First-principles data

Task: estimate the r2SCANh result for ZnIn17Al18P36 in Pm.
Answer: volume 22.7 Å³ per atom

Q: What does r2SCAN+rVV10 give for antiperovskite Yb3SnO(111) surface in Pm-3m?
A: The surface energy is 1.36 J/m².

Task: estimate the r2SCAN+rVV10 result for In7IrSe20 in P1.
Answer: volume 27.8 Å³ per atom

Q: What does r2SCAN+rVV10 give for CsK2Sc(PO4)2 in P-3m1?
A: The density-of-states mass of the electrons is 1.55 mₑ, the density-of-states mass of the holes is 8.51 mₑ, the electrons' least distance to the next band, among the states near their edge is 0.21 eV, the electron mass in the lightest direction is 1.21 mₑ, the electron mass in the heaviest direction is 3.76 mₑ and the distance from the electrons' edge to the other spin's is 0.00 eV.